First-principles data

[r²SCAN] AgAu4Pt4 in I4/mmm, No. 139: EFG tensor eigenvalue Vzz for Pt = -1.27 ×10²¹ V/m², (Vxx − Vyy)/Vzz at the Pt site = 0.28, EFG tensor eigenvalue Vzz for Au = -4.42 ×10²¹ V/m², (Vxx − Vyy)/Vzz at the Au site = 0.34
[r2SCAN + spin-orbit coupling] ε-FeSi in P213: orbital magnetic moment of iron with spins along [0 1 −0.53] = 0.035 μB, local orbital moment on Fe for spin quantisation along the a axis = 0.032 μB
[r2SCAN+rVV10 and r2SCAN] Ag3InGa2Se6 in I-4: hole-polaron mass m_pol = 0.41 m0
[r2SCAN with HSE06 band edges] Cd2B2O5 (cadmium pyroborate) in P-1, No. 2, Mn_Cd, site 2i at 0.25 0.78 0.63, in the growth that favours it most: formation energy for EF in the middle of the band gap = -0.06 eV
[r2SCAN+U] Ca3Ge3Mo2O12 in Ia-3d, No. 230, at 600 K: 50% thermal conductivity accumulation frequency at 100 nm grain size = 82 cm-1, 90% thermal conductivity accumulation frequency at 100 nm grain size = 195 cm-1
[HSE06 + spin-orbit coupling] AsBiOSr4 in I4mm, No. 107, electron carriers: Seebeck coefficient S at room temperature and doping concentration 1e+18 cm⁻³ = -346 μV K⁻¹, Seebeck coefficient S at room temperature and doping concentration 1e+19 cm⁻³ = -164 μV K⁻¹, Seebeck coefficient S at room temperature and doping concentration 1e+20 cm⁻³ = -55 μV K⁻¹
[r²SCAN] ZnS (zinc monosulfide) in P63mc, No. 186: Fröhlich electron-phonon coupling parameter for holes = 1.20, binding energy of the hole polaron = 52 meV, hole-polaron mass m_pol = 1.7 m0
[r2SCAN + spin-orbit coupling] CsLuMnS3 in Cmcm, No. 63: μ_orb of Mn (spins ∥ c) = 0.005 μB, orbital magnetic moment of manganese with spins along [0.13 1 0] = 0.010 μB
[HSE06 + spin-orbit coupling] Sr(BrO3)2·H2O in C2/c, No. 15, holes in the valence band (remark: The holes are so heavy that they may hop rather than move in bands, which the calculation assumes): Seebeck coefficient S at T = 900 K and doping concentration 1e+18 cm⁻³ = 852 μV K⁻¹, Seebeck coefficient S at T = 900 K and doping concentration 1e+19 cm⁻³ = 654 μV K⁻¹, Seebeck coefficient S at T = 900 K and doping concentration 1e+20 cm⁻³ = 455 μV K⁻¹, Seebeck coefficient S at T = 900 K and doping concentration 1e+21 cm⁻³ = 257 μV K⁻¹
[r²SCAN] Sr6MgCu in Amm2: EFG tensor eigenvalue Vzz for Mg = 1.11 ×10²¹ V/m², (Vxx − Vyy)/Vzz at the Mg site = 0.24, absolute value of the nuclear quadrupole coupling constant of magnesium = 5.35 MHz, highest zero-field quadrupole resonance frequency of the Mg nuclei = 1.59 MHz, EFG tensor eigenvalue Vzz for Cu = 2.16 ×10²¹ V/m², (Vxx − Vyy)/Vzz at the Cu site = 0.04
[r²SCAN] AsCa4Sn in P4/mmm, No. 123: Ca-3d N(EF) per eV per Ca atom = 0.30, Sn-5s N(EF) per eV per Sn atom = 0.011, Sn-5p N(EF) per eV per Sn atom = 0.046, As-4s N(EF) per eV per As atom = 0.008, As-4p N(EF) per eV per As atom = 0.029
[r2SCAN+rVV10 and r2SCAN] SiSeS in Ima2: hole-polaron mass m_pol = 2.4 m0
[r²SCAN] Na2Zn(PO4)(OH) in P21/c, at 300 K: % of heat-carrying phonon scattering from 4ph processes = 12, wave-like tunneling share of κL in percent = 31
[HSE06 + spin-orbit coupling] AuBaSe3Y in Cmcm, No. 63: S_undoped(900 K) = -19 μV K⁻¹
[G0W0 from PBE] pyrite FeS2 in Pa-3, on the r2SCAN structure: calculated band-gap energy = 0.80 eV
[r2SCAN + spin-orbit coupling] Sc5CoIr4 in P4/mmm: μ_orb of Co (spins ∥ [110]) = 0.042 μB
[r²SCAN] NiSnOS in P-1: net magnetization = 0.00 μB per atom
[r²SCAN] In3Mg3Pt in P63/mmc, No. 194: EFG tensor eigenvalue Vzz for Pt = -4.98 ×10²¹ V/m², (Vxx − Vyy)/Vzz at the Pt site = 0.00
[r²SCAN] BaRuIrGe2 in I-4m2: absolute value of the nuclear quadrupole coupling constant of ruthenium = 35.2 MHz, highest zero-field quadrupole resonance frequency of the Ru nuclei = 10.5 MHz, EFG tensor eigenvalue Vzz for Ir = 17.5 ×10²¹ V/m², (Vxx − Vyy)/Vzz at the Ir site = 0.00, absolute value of the nuclear quadrupole coupling constant of iridium = 346 MHz, highest zero-field quadrupole resonance frequency of the Ir nuclei = 173 MHz
[r2SCAN + spin-orbit coupling] paraelectric tin hexathiohypodiphosphate: ni at 900 K = 9.1e+14 cm⁻³
[r2SCAN+rVV10] K(110) on LiAlO2(100) (γ-LiAlO2 structure): interfacial distance = 2.01 angstrom
[r2SCAN+rVV10] Np3S8Tl3U in R-3m, No. 166: mean Bader basin volume V_Bader of Tl = 31.4 Å3, mean Bader basin volume V_Bader of U = 19.9 Å3, mean Bader basin volume V_Bader of Np = 21.0 Å3, mean Bader basin volume V_Bader of S = 30.1 Å3
[HSE] Ca16Si17N34 in F-43m: calculated band-gap energy = 0.11 eV
[r2SCAN+rVV10] AuBr4Cs in P21/c, No. 14, Au-197 Moessbauer spectrometry: QS(Au) = 0.52 mm/s, EFG tensor eigenvalue Vzz for Au = 4.70 ×10²¹ V/m², (Vxx − Vyy)/Vzz at the Au site = 0.52
[r2SCAN+rVV10 with HSE06 band edges] MgTe3Zn2 in Cc, No. 9, Mn_Mg, in the growth that favours it most: formation energy at the VBM for charge state 0 = 0.05 eV
[r2SCAN+rVV10] Br6H2Ir in C2/c, No. 15: bandgap calculated with spin–orbit coupling (SOC) = 0.30 eV
[r2SCAN+rVV10 shifted to the HSE06 gap] Fr2S4U in I4/mmm, No. 139: direct-transition absorption coefficient α(589 nm) = 16 per μm
[r2SCAN with HSE06's shift] Se80Sb20 glass: calculated band gap energy by the Tauc method = 1.486 eV, refractive index at a wavelength of 1550 nm = 2.878
[r²SCAN] Ag6AuSb in P-1: EFG tensor eigenvalue Vzz for Au = 14.4 ×10²¹ V/m², (Vxx − Vyy)/Vzz at the Au site = 0.04, absolute value of the nuclear quadrupole coupling constant of gold = 191 MHz, highest zero-field quadrupole resonance frequency of the Au nuclei = 95.3 MHz
[r²SCAN] AuCu14Sn in Amm2, No. 38, Au-197 Moessbauer spectrometry: QS(Au) = -1.11 mm/s, EFG tensor eigenvalue Vzz for Au = -10.1 ×10²¹ V/m², (Vxx − Vyy)/Vzz at the Au site = 0.48
[r²SCAN] LaAlO3 in R-3c, As migration by the interstitial mechanism, rhombohedral, charge +3 (remark: only the highest hops were relaxed with spin polarisation): migration barrier at least along [1 2 -1] = 1.13 eV
[r²SCAN] Sc4CoRhCu2 in R-3m: mean spins by Hirshfeld partitioning (Co) = 1.26 μB